Calculated properties

1. Sc6In2O(1 1 1) slab (Fm-3m, no. 225), 20.5 Å film: hybrid DFT (HSE06) density of states within about 0.2 eV of the Fermi energy 0.858 states/eV per atom